DFT results

* clean W(110) surface, reaction MoCl5 → MoCl4* + Cl* at a full inhibitor layer of C6H6 (bound by C6H6 → C6H5* + ½ H2; 2.7 per nm²), 1.48 nm² supercell, gas pressure 10 Pa: transition-state theory on optB88-vdW//r2SCAN+rVV10 (remark: not checked against measurements; each molecule is taken to wait as the bound ion; from a constrained structure, not a true saddle; the adsorbed precursor is ionized, so this holds only at about one per cell; the inhibitors move aside, over an unknown barrier; the rate leaves out the wait in a deeper state, so may be far too fast; the top may be a constrained point on the way into the layer; with estimated vibrations) k_B T² d ln k/dT for the reaction from the adsorbed state at 400 °C 1.79 eV, decadic logarithm of the rate coefficient in s⁻¹ for reaction out of the adsorbed state at 400 °C -0.7, log10(r_fwd / s⁻¹) per site at 400 °C, reverse reaction neglected -1.9
* amorphous SiO2 with 4.1 OH per nm², reaction O-H* + Ru(C6H6)(chd) → O-Ru(C6H6)(chd·H)* (Ru(C6H6)(chd) = (benzene)(1,3-cyclohexadiene)ruthenium) at a full inhibitor layer of (dimethylamino)trimethylsilane (bound by SiMe3(NMe2) + H* → SiC3H9* + C2H7N; 2.8 per nm²), less one molecule per cell,, 1.45 nm² cell, gas at 10 Pa: transition-state theory on ωB97M-V//r2SCAN+rVV10 (remark: not checked against measurements; an unconfirmed saddle; one patch of a glass that a learned potential made; the slab has a lower form; with estimated vibrations) k_B T² d ln k/dT for the reaction from the adsorbed state at 250 °C 1.27 eV, decadic logarithm of the rate coefficient in s⁻¹ for reaction out of the adsorbed state at 250 °C 0.3, log10 k_r (reverse reaction, k_r in s⁻¹) at 250 °C 7.5, log10(r_fwd / s⁻¹) per site at 250 °C, reverse reaction neglected -6.7
* amorphous Si3N4 with 4.3 NH2 and 4.3 NH per nm², reaction N-H* + HfCp(OMe)3 → N-Hf(C5H5)(OMe)2* + MeOH (HfCp(OMe)3 = (cyclopentadienyl)trimethoxohafnium), 1.16 nm² cell, gas at 10 Pa: transition-state theory on ωB97M-V//r2SCAN+rVV10 (remark: r2SCAN+rVV10 missed its lab check on sticking probabilities; its edge-sharing tetrahedra may be unusually reactive; one patch of a glass that a learned potential made; the slab has a lower form) k_B T² d ln k/dT for the reaction from the adsorbed state at 250 °C 0.74 eV, decadic logarithm of the rate coefficient in s⁻¹ for reaction out of the adsorbed state at 250 °C 6.1, log10 k_r (reverse reaction, k_r in s⁻¹) at 250 °C 12.5, log10 of the reaction probability per impingement at T = 250 °C -3.7
* bare Ru(0001), reaction Ru(acac)2(CO)2 → Ru(acac)2(CO)* + CO* (Ru(acac)2(CO)2 = bis(acetylacetonato)dicarbonylruthenium) at a full inhibitor layer of aniline (bound by aniline → C6H6N* + ½ H2; 1.9 per nm²), 1.57 nm² cell, gas at 10 Pa: transition-state theory on r2SCAN+rVV10 (remark: not checked against measurements; with estimated vibrations) k_B T² d ln k/dT for the reaction from the adsorbed state at 250 °C 0.25 eV, lg(A/s⁻¹) for the forward reaction of the adsorbed reactant, T = 250 °C 13.1, decadic logarithm of the rate coefficient in s⁻¹ for reaction out of the adsorbed state at 250 °C 10.7, log10 k_r (reverse reaction, k_r in s⁻¹) at 250 °C 10.1, log10(r_fwd / s⁻¹) per site at 250 °C, reverse reaction neglected 4.1
* a-Al2O3 slab with 7.2 surface OH per nm², reaction [C2H5S]* + MoCl5 → Cl* + [C2H5S]MoCl4 at a full inhibitor layer of ethanethiol (bound by EtSH + OH* → C2H5S* + H2O; 4.5 per nm²), 1.11 nm² supercell, gas pressure 10 Pa: transition-state theory on optB88-vdW//r2SCAN+rVV10 (remark: not checked against measurements; from a constrained structure, not a true saddle; one patch of a glass that a learned potential made; the slab has a lower form; with estimated vibrations) k_B T² d ln k/dT for the reaction from the adsorbed state at 400 °C 0.39 eV, decadic logarithm of the rate coefficient in s⁻¹ for reaction out of the adsorbed state at 400 °C 10.3, log10 k_r (reverse reaction, k_r in s⁻¹) at 400 °C 10.7, log10 of the reaction probability per impingement at T = 400 °C -0.5
* amorphous HfO2 with 6.7 OH per nm², reaction MoF6 → MoF5* + F* (with one of the surface's O pulled off it and onto the Mo in the product's settled form), 1.19 nm² cell, gas at 10 Pa: transition-state theory on r2SCAN+rVV10 (remark: this method missed its lab check on sticking probabilities; a higher saddle may lie on the way; includes a rearrangement of the surface; one patch of a glass that a learned potential made; other bonds change too) k_B T² d ln k/dT for the reaction from the adsorbed state at 250 °C 0.47 eV, lg(A/s⁻¹) for the forward reaction of the adsorbed reactant, T = 250 °C 12.3, decadic logarithm of the rate coefficient in s⁻¹ for reaction out of the adsorbed state at 250 °C 7.9
* clean TiN(100), reaction [C5H7O2]* + Ru(tmm)(CO)3 → [C5H7O2]Ru(tmm)(CO)2* + CO (Ru(tmm)(CO)3 = tricarbonyl(trimethylenemethane)ruthenium) at a full inhibitor layer of acetylacetone (enol) (bound by Hacac → C5H7O2* + ½ H2; 3.4 per nm²), less one molecule per cell,, 1.78 nm² supercell, gas pressure 10 Pa: transition-state theory on rev-vdW-DF2//r2SCAN+rVV10 (remark: not checked against measurements; a structure isn't fully relaxed; from a constrained structure, not a true saddle; its electronic state is in doubt; with estimated vibrations) k_B T² d ln k/dT for the reaction from the adsorbed state at 250 °C 2.59 eV, decadic logarithm of the rate coefficient in s⁻¹ for reaction out of the adsorbed state at 250 °C -13.9
* clean Pt(111) surface, reaction Hf(NMe2)4 → C8H23HfN4* + H* (by C-H scission; Hf(NMe2)4 = tetrakis(dimethylamido)hafnium), 1.07 nm² supercell, gas pressure 10 Pa: transition-state theory on optB88-vdW//r2SCAN+rVV10 (remark: r2SCAN+rVV10 missed its lab check on sticking probabilities; its electronic state is in doubt) k_B T² d ln k/dT for the reaction from the adsorbed state at 250 °C 0.63 eV, decadic logarithm of the rate coefficient in s⁻¹ for reaction out of the adsorbed state at 250 °C 7.8, log10 k_r (reverse reaction, k_r in s⁻¹) at 250 °C 8.2, log10 of the reaction probability per impingement at T = 250 °C 0.0
* 2×1-reconstructed Si(100) with both atoms of each dimer terminated by one H apiece, reaction Si-H* + Mo(cht)(CO)3 → Si-Mo(CO)3(cht·H)* (Mo(cht)(CO)3 = tricarbonyl(cycloheptatriene)molybdenum), 1.18 nm² supercell, gas pressure 10 Pa: transition-state theory on rev-vdW-DF2//r2SCAN+rVV10 (remark: this method missed its lab check on sticking probabilities) k_B T² d ln k/dT for the reaction from the adsorbed state at 250 °C 0.98 eV, decadic logarithm of the rate coefficient in s⁻¹ for reaction out of the adsorbed state at 250 °C 3.4, log10 k_r (reverse reaction, k_r in s⁻¹) at 250 °C 7.6, log10(r_fwd / s⁻¹) per site at 250 °C, reverse reaction neglected -6.3
* amorphous WO3 with 4.1 × 10¹⁴ OH/cm² (model of W native oxide), reaction Hacac → acac* + H* (by O-H scission; Hacac = acetylacetone (enol)), 1.46 nm² supercell, gas pressure 10 Pa: transition-state theory on rev-vdW-DF2//r2SCAN+rVV10 (remark: this method missed its lab check on sticking probabilities; from a constrained structure, not a true saddle; one patch of a glass that a learned potential made; with estimated vibrations) k_B T² d ln k/dT for the reaction from the adsorbed state at 250 °C 0.62 eV, decadic logarithm of the rate coefficient in s⁻¹ for reaction out of the adsorbed state at 250 °C 7.0, log10 k_r (reverse reaction, k_r in s⁻¹) at 250 °C 5.3, log10(r_fwd / s⁻¹) per site at 250 °C, reverse reaction neglected 0.1
* hydroxylated m-ZrO2(-111), bridging OH coverage 4.5 nm⁻², reaction O-H* + Ru(EtCp)(NC4H4) → O-Ru(EtCp)* + pyrrole (Ru(EtCp)(NC4H4) = (ethylcyclopentadienyl)(pyrrolyl)ruthenium), 1.33 nm² supercell, gas pressure 10 Pa: transition-state theory on optB88-vdW//r2SCAN+rVV10 (remark: r2SCAN+rVV10 missed its lab check on sticking probabilities; a higher saddle may lie on the way; a lower path may exist) k_B T² d ln k/dT for the reaction from the adsorbed state at 250 °C 1.39 eV, decadic logarithm of the rate coefficient in s⁻¹ for reaction out of the adsorbed state at 250 °C 0.7, log10 k_r (reverse reaction, k_r in s⁻¹) at 250 °C 3.9, log10 of the reaction probability per impingement at T = 250 °C -2.8
* clean Cu(111) surface, reaction HfCl4 → HfCl3* + Cl* at a full inhibitor layer of ethanol (bound by EtOH → C2H5O* + ½ H2; 4.7 per nm²), 1.48 nm² supercell, gas pressure 10 Pa: transition-state theory on optB88-vdW//r2SCAN+rVV10 (remark: not checked against measurements; from a constrained structure, not a true saddle; includes a rearrangement of the surface; the inhibitors move aside, over an unknown barrier; the top may be a constrained point on the way into the layer; with estimated vibrations) k_B T² d ln k/dT for the reaction from the adsorbed state at 250 °C 0.51 eV, decadic logarithm of the rate coefficient in s⁻¹ for reaction out of the adsorbed state at 250 °C 9.1, log10 k_r (reverse reaction, k_r in s⁻¹) at 250 °C -11.4, log10 of the reaction probability per impingement at T = 250 °C -3.9
* clean Mo(110) surface, reaction MoCl5 → MoCl4* + Cl* at a full inhibitor layer of ethanethiol (bound by EtSH → C2H5S* + ½ H2; 5.9 per nm²), less one molecule per cell,, 1.54 nm² supercell, gas pressure 10 Pa: transition-state theory on optB88-vdW//r2SCAN+rVV10 (remark: not checked against measurements; an unconfirmed saddle; the inhibitors move aside, over an unknown barrier; with estimated vibrations) k_B T² d ln k/dT for the reaction from the adsorbed state at 400 °C 0.17 eV, decadic logarithm of the rate coefficient in s⁻¹ for reaction out of the adsorbed state at 400 °C 11.9, log10 k_r (reverse reaction, k_r in s⁻¹) at 400 °C 11.9, log10(r_fwd / s⁻¹) per site at 400 °C, reverse reaction neglected 4.1
* amorphous Si2N2O surface model with NH2, OH and NH groups at respective areal densities of 1.7, 3.4 and 3.4 nm⁻², reaction O-H* + HfCl4 → O-HfCl3* + HCl, 1.18 nm² supercell, gas pressure 10 Pa: transition-state theory on optB88-vdW//r2SCAN+rVV10 (remark: r2SCAN+rVV10 missed its lab check on sticking probabilities; includes a surface proton's move; its edge-sharing tetrahedra may be unusually reactive; one patch of a glass that a learned potential made; the saddle may be that of another motion; the slab has a lower form) k_B T² d ln k/dT for the reaction from the adsorbed state at 250 °C 0.87 eV, decadic logarithm of the rate coefficient in s⁻¹ for reaction out of the adsorbed state at 250 °C 4.1
* amorphous MoO3 with 4.1 OH per nm² (a model of molybdenum's native oxide), reaction O-H* + HfCp(OMe)3 → O-Hf(C5H5)(OMe)2* + MeOH (HfCp(OMe)3 = (cyclopentadienyl)trimethoxohafnium), 1.46 nm² cell, gas at 10 Pa: transition-state theory on r2SCAN+rVV10 (remark: this method missed its lab check on sticking probabilities; an upper limit; from a constrained structure, not a true saddle; includes a rearrangement of the surface; one patch of a glass that a learned potential made; with estimated vibrations) k_B T² d ln k/dT for the reaction from the adsorbed state at 250 °C 0.88 eV, lg(A/s⁻¹) for the forward reaction of the adsorbed reactant, T = 250 °C 13.6, decadic logarithm of the rate coefficient in s⁻¹ for reaction out of the adsorbed state at 250 °C 5.2
* wurtzite-structure (B4) CoO(0001) with 5.7 bridging OH per nm², standing in for the native oxide of cobalt, reaction [C2H3O2]* + Hf(NMe2)4 → NMe2* + [C2H3O2]Hf(NMe2)3* (Hf(NMe2)4 = tetrakis(dimethylamido)hafnium) at a full inhibitor layer of acetic acid (bound by AcOH + OH* → C2H3O2* + H2O; 5.7 per nm²), 1.40 nm² supercell, gas pressure 10 Pa: transition-state theory on r2SCAN+rVV10 (remark: not checked against measurements; an unconfirmed saddle; with estimated vibrations) k_B T² d ln k/dT for the reaction from the adsorbed state at 250 °C 1.42 eV, lg(A/s⁻¹) for the forward reaction of the adsorbed reactant, T = 250 °C 9.9, decadic logarithm of the rate coefficient in s⁻¹ for reaction out of the adsorbed state at 250 °C -3.8, log10 k_r (reverse reaction, k_r in s⁻¹) at 250 °C 5.5, log10(r_fwd / s⁻¹) per site at 250 °C, reverse reaction neglected -14.3
* AlN(0001) slab in which three of every four top aluminum atoms carry NH2 and the fourth carries NH3, reaction Mo(MeCp)(CO)2(NO) → Mo(MeCp)(CO)(NO)* + CO (Mo(MeCp)(CO)2(NO) = dicarbonyl(methylcyclopentadienyl)(nitrosyl)molybdenum), 1.00 nm² supercell, gas pressure 10 Pa: transition-state theory on HSE06-D3(BJ)//r2SCAN+rVV10 (remark: r2SCAN+rVV10 missed its lab check on sticking probabilities; the polar slab has an unscreened field) k_B T² d ln k/dT for the reaction from the adsorbed state at 250 °C 1.70 eV, decadic logarithm of the rate coefficient in s⁻¹ for reaction out of the adsorbed state at 250 °C -3.6, log10 k_r (reverse reaction, k_r in s⁻¹) at 250 °C 4.9, log10 of the reaction probability per impingement at T = 250 °C -15.2
* a-TiO2 slab with 4.1 surface OH per nm², reaction OH* + aniline → NHPh* + H2O, 1.46 nm² supercell, gas pressure 10 Pa: transition-state theory on rev-vdW-DF2//r2SCAN+rVV10 (remark: this method missed its lab check on sticking probabilities; one patch of a glass that a learned potential made) k_B T² d ln k/dT for the reaction from the adsorbed state at 250 °C 0.92 eV, decadic logarithm of the rate coefficient in s⁻¹ for reaction out of the adsorbed state at 250 °C 3.7, log10 k_r (reverse reaction, k_r in s⁻¹) at 250 °C 8.0, log10 of the reaction probability per impingement at T = 250 °C -4.7
* Cu2O(100) slab with 5.6 bridge-bonded OH per nm² (native Cu oxide model), reaction RuCp2 → C10H9Ru* + H* (by C-H scission, and then H2O leaves to the gas, taking the surface's OH with it; RuCp2 = bis(cyclopentadienyl)ruthenium), 1.43 nm² supercell, gas pressure 10 Pa: transition-state theory on HSE06-D3(BJ)//r2SCAN+rVV10 (remark: r2SCAN+rVV10 missed its lab check on sticking probabilities; a lower path may exist) k_B T² d ln k/dT for the reaction from the adsorbed state at 250 °C 1.51 eV, decadic logarithm of the rate coefficient in s⁻¹ for reaction out of the adsorbed state at 250 °C -1.8, log10 k_r (reverse reaction, k_r in s⁻¹) at 250 °C 10.4, log10 of the reaction probability per impingement at T = 250 °C -10.1